K2HgTe2 [C2/m], (010) surface, 10.6 Å film / HISS (remark: doubtful: it includes the strain energy of another functional's geometry) / surface energy per unit area: 0.1 J/m^2
CoLaSr (001) [Cmcm], 9.8 Å thick layer / r²SCAN / surface energy per unit area: 0.5 J/m^2
CdCrO₆I (112̄0) [P312], 5.1 Å thick layer / PET-OMat-S (machine-learned potential) (remark: not the ground state) / surface energy per unit area: 0.7 J/m^2
Mg3SeTe2 [Cc], (010) surface, 20.0 Å film / WC (remark: doubtful: it includes the strain energy of another functional's geometry) / surface energy per unit area: 0.5 J/m^2
Fe₂NiSe₄ (001) [C2/m], 15.6 Å thick layer / PET-OMat-S (machine-learned potential) / surface energy per unit area: 1.0 J/m^2
ScZrSnC [P-6m2], (11-20) surface, 5.0 Å film / HSE (remark: doubtful: it includes the strain energy of another functional's geometry) / surface energy per unit area: 1.9 J/m^2
SnNi₂As (001) [Pmmn], 13.0 Å thick layer / r2SCAN+rVV10 / surface energy per unit area: 1.3 J/m^2
Hf6PtSe2 [P-62m], (10-10) surface, 19.2 Å film / HISS (remark: doubtful: it includes the strain energy of another functional's geometry) / surface energy per unit area: 1.2 J/m^2
ZrCoSi [Pnma], (001) surface, 17.6 Å film / SG4 (remark: doubtful: it includes the strain energy of another functional's geometry) / surface energy per unit area: 2.9 J/m^2
Ni₄Co₂Zr (101) [I4/mmm], 3.7 Å thick layer / PET-OMat-S (machine-learned potential) / surface energy per unit area: 2.3 J/m^2
ordered CuS₀.₅Te₀.₅ (110) [I4̄2d], 7.7 Å thick layer / LDA / surface energy per unit area: 0.6 J/m^2
Bi₃SbTe₂ (010) [C2/c], 13.9 Å thick layer / HSE (remark: doubtful: it includes the strain energy of another functional's geometry) / surface energy per unit area: 0.2 J/m^2
Al₅Rh₆Mn (010) [Cmmm], 18.9 Å thick layer / HSE12s (remark: doubtful: it includes the strain energy of another functional's geometry) / surface energy per unit area: 2.3 J/m^2
ordered Mg₀.₂₅Cd₀.₇₅S₀.₅Te₀.₅ (010) [Cm], 10.9 Å thick layer / HSE / surface energy per unit area: 0.3 J/m^2
LaGe (100) [Cmcm], 4.5 Å thick layer / PET-OMat-S (machine-learned potential) / surface energy per unit area: 1.0 J/m^2
Hf4SbAsP2 [P-6m2], (11-20) surface, 7.4 Å film / HSE (remark: doubtful: it includes the strain energy of another functional's geometry) / surface energy per unit area: 1.7 J/m^2
ordered Mg₀.₈Cd₀.₂Te (112̄0) [R3m], 4.6 Å thick layer / GGA-PBEsol / surface energy per unit area: 0.3 J/m^2
AuPb₂I₇ (100) [P1̄], 4.3 Å thick layer / PBEsol+D3(BJ) (remark: doubtful: it includes the strain energy of another functional's geometry) / surface energy per unit area: 0.3 J/m^2
GaNa₃I₄ (100) [I4/mmm], 9.6 Å thick layer / MACE-MPA-0 (machine-learned potential) / surface energy per unit area: 0.1 J/m^2
Hf5N4 [R-3m], (10-11) surface, 11.0 Å film / rev-vdW-DF2 (remark: doubtful: it includes the strain energy of another functional's geometry) / surface energy per unit area: 2.4 J/m^2
CuDySi (112̄0) [P6₃/mmc], 6.1 Å thick layer / GGA-PBEsol / surface energy per unit area: 1.7 J/m^2
Ru₂SrGeAs (100) [I4mm], 6.3 Å thick layer / r2SCAN+rVV10 / surface energy per unit area: 1.8 J/m^2
Ni₄Pt₅ (110) [I4/mmm], 22.7 Å thick layer / PET-OMat-S (machine-learned potential) / surface energy per unit area: 2.0 J/m^2
CdZn3Te4 [R3m], (11-20) surface, 6.5 Å film / GGA-PBEsol / surface energy per unit area: 0.3 J/m^2